{"compound": "Sr4As2HBr", "space_group": "R-3m", "method": "GGA-PBEsol", "εs": 19.0}
{"compound": "Be4TeSe3", "space_group": "Amm2", "method": "r²SCAN", "mean separation ⟨d⟩ between tellurium and its 4 closest neighbors [Å]": 2.396}
{"compound": "hexagonal Zn3Pd2Sc3", "space_group": "P-62m", "method": "GGA-PBEsol", "bulk modulus K [GPa]": 95}
{"compound": "orthorhombic AlMnF5", "space_group": "Immm", "method": "PBEsol+U+SOC", "maximum local spin moment [Bohr magnetons]": 4.686, "highest atom-resolved orbital moment mL in absolute value [Bohr magnetons]": 0.000, "observed": "AlMnF5 (phase not stated): ordered moment = 4.05 μB (for Mn, 1.2 K)"}
{"compound": "orthorhombic InWO4", "space_group": "Cmmm", "system": "biaxially strained by +1% in the (001) plane", "method": "GGA-PBEsol", "remark": "without LO-TO splitting", "highest-frequency Γ mode without LO–TO splitting [cm⁻¹]": 763}
{"compound": "zinc-blende magnesium selenide", "system": "biaxially strained by +2% in the (110) plane", "method": "PET-OMAD-S (machine-learned potential)", "mean atomic volume [A^3/atom]": 26.7}
{"compound": "orthorhombic Cd3CaO4", "space_group": "Pmmm", "method": "AM05", "remark": "doubtful: the gap is so narrow that the bands may be inverted", "harmonic mean of the directional hole effective masses [mₑ]": 0.764}
{"compound": "SnSiO4", "space_group": "Cmmm", "method": "PET-OMAD-S (machine-learned potential)", "mean atomic volume [A^3/atom]": 9.9}